{"compound": "Hf₂Zr₆ON", "space_group": "Fm3̄m, cubic", "method": "HSE12", "computed band gap [eV]": 0.00}
{"compound": "(001) IrSiTe surface", "space_group": "P2₁/c, monoclinic", "system": "t_film = 14.5 Å", "method": "HSE06", "remark": "doubtful: it includes the strain energy of another functional's geometry", "surface energy [J/m²]": 1.25}
{"compound": "antimony thiophosphate", "space_group": "C222₁, orthorhombic", "method": "HSE06", "computed smallest direct gap [eV]": 2.877}
{"compound": "Li₃Ca₃Zn₅Sn", "space_group": "Imm2, orthorhombic", "method": "AM05", "density of states within about 0.4 eV of the Fermi level [states/eV per atom]": 0.476}
{"compound": "FeCo₂S₄", "space_group": "I4₁/amd, tetragonal", "system": "V_S⁰ defect, 28 atoms/cell", "method": "r²SCAN+rVV10", "density of states within about 0.4 eV of the Fermi level [states/eV per atom]": 0.506, "spin polarisation near the Fermi level [%]": -38.05, "net spin moment of the cell [μB]": 14.76, "largest spin moment on one atom [μB]": 3.288}
{"compound": "Y₂IrNi", "space_group": "P4/mmm, tetragonal", "method": "GGA-PBEsol", "lattice constant a [Å]": 4.770, "lattice constant c [Å]": 3.349}
{"compound": "Ca₄Pt₈Al₅GaSi₂", "space_group": "C2, monoclinic", "system": "dopants on nearby sites", "method": "GGA-PBEsol", "density of states within about 0.4 eV of the Fermi level [states/eV per atom]": 0.457, "interaction energy of the pair (negative for attraction) [eV]": 0.003}
{"compound": "Cd₅ZnS₄Se₂", "space_group": "Cm, monoclinic", "system": "V_Cd⁰ defect (site 2 of 5), 24 atoms/cell", "method": "vdW-DF2", "remark": "doubtful: the moment doesn't fit the electron count, so bands are partly filled on this k-mesh", "net spin moment of the cell [μB]": 1.282, "largest spin moment on one atom [μB]": 0.195}
{"compound": "SrPd2InSi", "space_group": "P4/nmm", "method": "GGA-PBEsol", "bulk modulus [GPa]": 93}
{"compound": "Bi₅SbS₄Te₅", "space_group": "Cm, monoclinic", "method": "SG4", "remark": "doubtful", "hole mass (harmonic mean over directions) [m_e]": 0.152}
{"compound": "K2CuCoH6", "space_group": "P-3m1", "system": "(11-20) surface, 5.6 Å film", "method": "LDA", "computed band gap [eV]": 1.44}
{"compound": "pyrite-type lead(IV) oxide", "system": "Ag_Pb defect, on 1 of 8 sublattice sites", "method": "mBEEF", "remark": "doubtful: it includes the strain energy of another functional's geometry", "substitution energy [eV]": 4.10}